Computed values

formula; space group; system; method; volume per atom [Å^3/atom]
Al₄As₅Ga₃P₂; Cm, no. 8; -3% isotropic strain within the (010) plane; GGA-PBEsol; 21.2